{"formula": "orthorhombic ZnAg2SnS4", "sg": "I222", "xc": "PET-OMAD-S (machine-learned potential)", "remark": "doubtful: it relaxed to a cell whose proportions differ from the given one's by over 8%", "volume [Å³/atom]": 21.3}
{"formula": "SrCo3", "sg": "R-3m", "xc": "HSE06", "density of states within about 0.2 eV of the Fermi level [states/eV per atom]": 0.538, "spin polarisation near the Fermi level [%]": -42.97, "largest spin moment on one atom [μB]": 2.055}